{"compound": "ThSi2-type YSi2", "space_group": "I41/amd, #141", "system": "(001) biaxial strain, ε = +1%", "method": "r²SCAN", "relative change in the (001) interplanar spacing [%]": -1.469}
{"compound": "TaNb2Mo5", "space_group": "I4/mmm, #139", "system": "(001) biaxial strain, ε = -1%", "method": "r²SCAN", "relative change in the (001) interplanar spacing [%]": 0.743}